DFT results

[r2SCAN+rVV10] NO adsorbed on fluorinated rutile TiO2(110), with 5.2 terminal F and 5.2 bridging F per nm², coverage 0.87 per nm², intact (remark: the gap nearly closes, so it's sensitive to the cell and method; the surface is metastable, as it has a lower form): distortion energy of the surface on adsorption = 0.09 eV, E_def(adsorbate) = 0.06 eV, interaction energy of the deformed adsorbate and surface = -0.61 eV, nonlocal vdW term of the adsorption energy = -0.10 eV, ZPE change on adsorption = 0.03 eV, top harmonic vibrational wavenumber of the adsorbate = 1998 cm⁻¹
[r2SCAN+rVV10] InCl3 on mono-H-terminated Si(100)-(2×1), both dimer atoms carrying one H each, undissociated, 0.85 molecules/nm² (remark: at best metastable, as a reacted form is lower in r2SCAN+rVV10): distortion energy of the surface on adsorption = 0.10 eV, E_def(adsorbate) = 0.10 eV, interaction energy of the deformed adsorbate and surface = -0.92 eV, nonlocal vdW term of the adsorption energy = -0.32 eV, ZPE change on adsorption = 0.01 eV, top harmonic vibrational wavenumber of the adsorbate = 379 cm⁻¹